crystal & symmetry & case & functional & remark & result \\
\hline
AlIr$_{3}$V$_{2}$ & P4/mmm, #123 & $\mathrm{Sn_{Al}}$, 1 in 4 & optB88-vdW & doubtful: it includes the strain energy of another functional's geometry & substitutional energy 3.30 eV \\
W2TiVO8 & Imm2 & (010) surface, 10.1 Å film & hybrid DFT (HSE06) & doubtful & work function φ 4.64 eV \\
aluminum tetraoxycarbide & Cmc2$_{1}$, #36 & $\mathrm{Br_{C}}$, 1 in 6 & DFT (r2SCAN) & - & substitutional energy 5.28 eV \\
Au$_{2}$V$_{3}$ & I4/mmm, #139 & (110) slab, 6.5 Å film & r2SCAN+SOC & - & density of states within about 0.2 eV of the Fermi energy 0.726 states/eV per atom \\
NiTaSi & R$\bar{3}$m, #166 & $\mathrm{Ge_{Si}}$, 1 in 8 & PET-OMat-S (machine-learned potential) & - & substitutional energy 0.41 eV \\
TaNb2SiC4 & P3m1 & neutral Ta-on-Si antisite, 32-atom cell, from the pure elements & DFT (LDA) & doubtful: it includes the strain energy of another functional's geometry & E$_{form}$ -0.36 eV \\
La4MgIn3 & R-3m & - & DFT (r2SCAN) & - & length of lattice vector a 5.607 Å; c-axis length 27.52 Å; ρ 6.147 g/cm3; mean nearest-neighbour (NN) spacing 3.384 Å; mean La–neighbor distance (8 nearest neighbors) 3.439 Å \\
Eu$_{2}$O$_{2}$S & P$\bar{3}$m1, #164 & (10$\bar{1}$1) slab, 8.9 Å film & HISS & - & net spin moment 2.40 μ_B/atom \\
W$_{5}$As$_{4}$ & - & (110)-oriented film, about 14 Å thick & DFT (r2SCAN) & - & work function φ 4.14 eV \\
ordered Mg$_{0.5}$Hg$_{0.25}$Zn$_{0.25}$Se & I$\bar{4}$, #82 & - & DFT (PBEsol) & - & calculated bandgap energy 1.25 eV \\
Cu$_{2}$MgCa$_{2}$ & P$\bar{3}$m1, #164 & - & DFT (PBEsol) & - & density of states within about 0.4 eV of the Fermi energy 0.679 states/eV per atom \\
GaCu$_{2}$Y$_{2}$ & Cmmm, #65 & - & DFT (PBEsol) & without LO-TO splitting & highest phonon wavenumber at q = 0 (without LO–TO splitting) 216 1/cm \\
Mn$_{3}$Ge & Pm$\bar{3}$m, #221 & $\mathrm{Au_{Ge}}$, 1 in 8 & DFT (LDA) & doubtful: it includes the strain energy of another functional's geometry & substitutional energy 1.16 eV \\
GaCuMn & - & (11$\bar{2}$0)-oriented film, about 8 Å thick, with Ag for the outermost Cu & DFT (r2SCAN) & - & net spin moment 1.24 μ_B/atom \\
Sr3BeN2O & P4/mmm & - & hybrid DFT (HSE06) & - & length of lattice vector a 3.764 Å; c-axis length 8.453 Å; ρ 4.380 g/cm3; mean nearest-neighbour (NN) spacing 2.089 Å; minimum nearest-neighbour distance 1.538 Å \\
Zr$_{5}$Ge$_{3}$ & P6$_{3}$/mcm, #193 & - & DFT (r2SCAN) & - & density of states within about 0.4 eV of the Fermi energy 0.478 states/eV per atom \\